Calculated properties

antifluorite Na₂Te, -2.4% biaxial strain parallel to (001), zero out-of-plane strain by DFT (PBEsol) => hole conductivity effective mass (directional harmonic mean) 0.608 m₀, elastic strain energy 7.349 meV atom⁻¹, mean in-plane stress (negative in compression) -1.272 GPa
B1 NaH by DFT (PBEsol) => hole conductivity effective mass (directional harmonic mean) 1.409 m₀, arithmetic mean of the Voigt and Reuss shear moduli 20.41 GPa, Hill Young's modulus EH 47.75 GPa, second-order elastic constant C11 47.54 GPa, second-order elastic constant C12 12.41 GPa, second-order elastic constant C44 22.56 GPa
InAlP2 in P-4m2 by PBE+D3(BJ) => hole conductivity effective mass (directional harmonic mean) 0.262 m₀
zinc-blende InP in F-43m, +2.4% uniaxial strain along [110], other dimensions held by PBE+D3 => hole conductivity effective mass (directional harmonic mean) 0.105 m₀ [experiment: unstrained InP (F-43m): hole mass = 0.56 m_e (300 K)]
tetragonal HgZn₂SSe₂ in I4̄m2, tetragonal by PBEsol+D3 => hole conductivity effective mass (directional harmonic mean) 0.167 m₀
trigonal AlInScN₃ in P3m1, trigonal by DFT (PBEsol) => hole conductivity effective mass (directional harmonic mean) 0.696 m₀, arithmetic mean of the Voigt and Reuss shear moduli 127.2 GPa, Hill Young's modulus EH 318.3 GPa, second-order elastic constant C11 405.1 GPa, second-order elastic constant C12 134.3 GPa
cubic perovskite CsCdF3 in Pm-3m, +2% biaxial strain in the (001) plane by r2SCAN meta-GGA (remark: doubtful) => hole conductivity effective mass (directional harmonic mean) 1.002 m₀
BaCuSF in P4/nmm by DFT-LDA => hole conductivity effective mass (directional harmonic mean) 0.825 m₀